Simulation summary

## single gas-phase pair of neutral Si and Ti atoms, lowest electronic state found, unrestricted calculation
scalar-relativistic ωB97M-V results
remark: unlike r2SCAN's
twice the total spin projection (2S_z) at 0.3 Å: 4
twice the total spin projection (2S_z) at 2 Å: 0.00

## an O vacancy in a stack of amorphous SiO2 between TaN(001) electrodes with 4.0 more O per nm², 2.0 Å from the electrode's outer plane at interface 2, at a site bonded to 1 Si + 1 Ta, 8.0×10¹³ per cm²
LAK results
remark: one site in one model; only its sign was checked against measurements
electron injection barrier shift (positive = EWF increase): 0.12 eV

## a-InGaZnO (In:Ga:Zn = 2:1:1), O atom (of a hydroxyl; neighbours Zn at 1.98 Å (which has 5 O), In at 2.06 Å (5 O); H at 0.985 Å; 0.98 Å from the defect) at interstitial H (charge +1; as a hydroxyl; nearest metals Zn at 2.5 Å, In at 2.5 Å, In at 2.6 Å, Ga at 2.7 Å and In at 3.1 Å)
r²SCAN results
remark: such values missed their lab check; a learned potential made the glass; the sign means little, as η is near 1
¹⁷O quadrupole coupling constant (C_Q): 5.47 MHz
η (EFG): 0.84

## wurtzite AlN with Er on 41.7% of the cation sites, stress-free, one quasi-random Al28Er20N48 cell
HSE06 results
remark: the same calculation in r2SCAN+rVV10 missed its lab check
thickness-mode electromechanical coupling coefficient kt²: 17.6 %

## rutile-type TiO2 with 2 substitutional B on the Ti sublattice and 1 vacancy on the O sublattice per 8-formula-unit cell, most stable of the configurations tested, unstressed P1 structure, axes as in ideal rutile with a ≤ b
PBEsol results
remark: not checked against measurements; the rutile cell is probably only metastable; the cell is polar, so this may be a frozen ferroelectric's response; undoped rutile TiO2 comes out much too soft; includes local shifts around the defects
formal-charge ionic polarization: 45.2 μC/cm2

## single gas-phase pair of neutral Si and Cd atoms, lowest electronic state found, classical scattering, repulsive part of the potential, Cd projectile on a stationary Si target, lab-frame energy
scalar-relativistic r2SCAN results
remark: not checked against measurements
S_n at 500 eV: 602 eV Å²
S_n at 1501 eV: 1120 eV Å²
S_n at 5003 eV: 1900 eV Å²
S_n at 15008 eV: 2720 eV Å²

## CH3C(CH3)NCCH3 adsorbed on Al-terminated θ-CuAl2(001)
RPBE//rev-vdW-DF2 results
remark: the same calculation in rev-vdW-DF2 missed its lab check
formation energy taking CH4(g), NH3(g) and H2(g) as reference states: 5.44 eV

## a-Ta2O5 with a surface OH coverage of 4.7 per nm², tricarbonyl(trimethylenemethane)ruthenium adsorbed on a full inhibitor layer of acetic acid (bound by AcOH + OH* → C2H3O2* + H2O; 3.9 per nm²), less one molecule per cell,, lateral cell area: 1.27 nm²
transition-state theory on optB88-vdW//r2SCAN+rVV10 results
remark: not checked against measurements; one patch of a glass that a learned potential made; the slab has a lower form; with estimated vibrations
k_B T² d ln k_des/dT for molecular desorption at 250 °C: 1.27 eV
log10 of the rate coefficient for molecular desorption in s⁻¹ at 150 °C: 2.4
log10 of the rate coefficient for molecular desorption in s⁻¹ at 250 °C: 5.3
log10 of the rate coefficient for molecular desorption in s⁻¹ at 350 °C: 7.3

## one Zr atom on suspended single-layer 1H-MoS2 with a vacancy cluster of one Mo plus its six nearest-neighbour S atoms
RPBE on r2SCAN+rVV10 geometries results
remark: the same calculation in r2SCAN+rVV10 missed its lab check; the saddle is unconfirmed; may not be converged; the empty opening is metastable
transition-state energy for penetration relative to the free atom: -7.90 eV
E_TS for penetration vs. adatom on the pristine sheet: -5.37 eV

## a-SiO2 with a surface OH coverage of 4.1 per nm², reaction Ru(tmm)(CO)3 → Ru(tmm)(CO)2* + CO (Ru(tmm)(CO)3 = tricarbonyl(trimethylenemethane)ruthenium) at a full inhibitor layer of HCOOH (bound by HCOOH + OH* → CHO2* + H2O; 4.1 per nm²), at a gas pressure of 10 Pa, in a 1.45 nm² simulation cell
transition-state theory on rev-vdW-DF2//r2SCAN+rVV10 results
remark: not checked against measurements; one patch of a glass that a learned potential made; the separated products may be too high; the slab has a lower form; with estimated vibrations
E_a,des of the gaseous product at 250 °C (Arrhenius): 0.23 eV
log10 of the desorption rate constant of the gaseous product in s⁻¹ at 250 °C: 12.9

## water-solvated [SeO2(OH)2] complex, singlet tetrahedral complex
B3LYP-D4/C-PCM with 12 explicit outer waters results
remark: a structure keeps a stray imaginary mode; a species often fell apart among outer waters
d_avg(Se=O): 1.625 Å
Se–O(H) bond length (avg.): 1.711 Å
n_HB donated to outer-shell waters: 2
n_HB accepted from outer-shell waters: 3

## gas-phase reaction of W(CO)5 with CH3CH2I giving the oxidative-addition product W(C2H5)I(CO)5
PBE0-D3(BJ)//ωB97X-D3(BJ) results
remark: the same calculation in ωB97M-V missed its lab check on activation energies; backside and radical paths weren't searched
enthalpic barrier at 298 K from infinitely separated reactants along the singlet reaction path: 38.8 kJ/mol

## tricarbonyl(2,3-dimethylbutadiene)ruthenium adsorbed on 4H-SiC(0001), with one OH on each top Si atom, not dissociated, surface concentration 1.02E14 cm-2
r2SCAN+rVV10 results
remark: not checked against measurements; an idealized termination
ΔE_ads (negative means binding): -0.64 eV

## adsorbate-free Co(0001), surface Co atom (bonded to H and 9 Co; level with the adsorbate-free surface's top heavy atom; one of 3 alike) beside adsorbed atomic H, areal coverage of 1.19 per square nanometer
RPBE ΔSCF on r2SCAN+rVV10 geometries results
remark: its calibration, in a metal, may not carry over; about the mean of a spin-split line
Co 2p3/2 XPS peak position on a Fermi-referenced binding-energy scale calibrated with one measured line: 778.15 eV

## GaN(0001), with H on three in four of the top Ga atoms, surface Ga atom (bonded to 3 N; 0.5 Å below the surface's top heavy atom; one of 3 alike)
HSE06 ΔSCF on r2SCAN+rVV10 geometries results
remark: its lab check passed, but had no case like this; the slab has an unscreened polarization field; its calibration, in a metal, may not carry over
vacuum-referenced Ga 2p3/2 core-level binding energy calibrated against one experimental peak: 1123.57 eV

## F–H bond scission in adsorbed HF on Mo(321) with a F precoverage of 10.8 × 10^14 cm⁻², simulation cell of 1.11 nm² in the surface plane
rev-vdW-DF2 results
remark: this method missed its lab check on clean surfaces' barriers; the barrier may be too high, as the path starts above the reactants' lowest state
activation energy from the adsorbed reactant: 0.65 eV
reverse barrier height, E_b,rev, from products at infinite separation on the surface: 1.38 eV
TS energy vs. gas-phase reactant: 0.41 eV

## metathesis reaction SiH(CH3)3 + Si2H6 → SiH2(CH3)2 + CH3SiH2SiH3 in the gas phase
transition-state theory with Eckart tunneling on ωB97M-V//ωB97X-D3(BJ) results
remark: not checked against measurements
log10 of the per-collision reaction probability at 100 °C in the high-pressure limit: -46.3
log10 of the per-collision reaction probability at 200 °C in the high-pressure limit: -37.7
log10 of the per-collision reaction probability at 300 °C in the high-pressure limit: -32.1
log10 of the per-collision reaction probability at 400 °C in the high-pressure limit: -28.2

## Si-doped polar orthorhombic (Pca2_1) ZrO2 with Si on 3.12% of the cation sites and uncompensated vacancies on 1.56% of the O sites, cell relaxed to zero stress, single Zr31SiO63 SQS, lowest-energy polarization inversion path found with no imposed uniformity, 32 f.u.
PBEsol results
remark: not checked against measurements; may be too low; the saddle is unconfirmed; a path that begins at a vacancy wasn't tried
switching barrier E_b: 55.2 meV per formula unit

## RhH(CO)4···OH pre-reaction complex for gas-phase abstraction leading to Rh(CO)4 + H2O, doublet state
ωB97X-D3(BJ) results
d(Rh–H) for the bond broken by the reaction: 1.57 Å
bond order (Mayer) of the Rh–H bond broken on going from reactants to products: 0.82
O-H internuclear distance for the bond formed in going from reactants to products: 3.01 Å
Mayer bond order (MBO) of the O–H bond created during the reaction: 0.00

## AlN with 20.8% cation-site Sc doping in the layered-hexagonal (h-BN-type) phase, layers held planar, fully relaxed, single Al38Sc10N48 SQS
HSE06 on r2SCAN+rVV10 geometries results
remark: this method missed its lab check
calculated band gap (counting any defect levels): 3.34 eV

## gas-phase reaction Si(iPr)Cl3 → SiHCl3 + propene
PBE0-D3(BJ) results
remark: not checked against measurements
one-step enthalpic barrier at 298 K: 331.8 kJ/mol
ΔS‡ (298 K, 1 bar), one step: -3 J/(mol K)

## Ni(dmap) adsorbed on Ni-terminated δ-Ni2Si(100) (axes b < a < c), dmap: 1-dimethylamino-2-propoxide
r2SCAN+rVV10//rev-vdW-DF2 results
remark: the same calculation in rev-vdW-DF2 missed its lab check
formation energy w.r.t. Ni(s) + CH4(g) + H2O(g) + NH3(g) + H2(g): 3.21 eV

## amorphous InGaZnO4 of low density (5.24 g/cm³), O atom (bonded to 2 Ga and 1 Zn at 1.81 to 2.09 Å), defect-free, quenched sample 1
LAK on r2SCAN geometries results
remark: such values missed their lab check; a learned potential made the glass
¹⁷O quadrupole coupling constant (C_Q): 4.92 MHz

## alpha-Al2O3 (R-3c), interstitial Na, charge +1, no free-carrier scattering, averaged over directions
r2SCAN + T-matrix and Boltzmann transport results
remark: this method missed its lab check on dopants that give free carriers; the defect's scattering is probably a little low
κ_ph (T = 300 K, n_def = 1 × 10¹⁷ cm⁻³): 39.5 W/m-K
κ_lat(300 K) at a defect concentration of 1×10¹⁸ cm⁻³: 39.4 W/m-K
lattice thermal conductivity at 300 K for a defect concentration of 1 × 10¹⁹ cm⁻³: 38.8 W/m-K
κ_L at 300 K with 1 × 10²⁰ defects/cm³: 34.2 W/m-K
lattice thermal conductivity (LTC) with 1 × 10^21 defects/cm^3 at T = 300 K: 22.4 W/m-K